Task: estimate the r2SCAN on HSE06 geometries result for the complex formed by Y replacing Al and Hf replacing Al in w-aluminium nitride (charge -1, spin 1, about Cs symmetry, nucleus: Al with 4 N at 1.88 to 1.90 Å, 5.44 Å from the atom with the most spin, mean of 2 alike) (remark: the isotropic part lacks core polarization).
Answer: isotropic ²⁷Al hyperfine coupling a 7.80 MHz and axial ²⁷Al hyperfine coupling b (A∥ = a + 2b) 0.45 MHz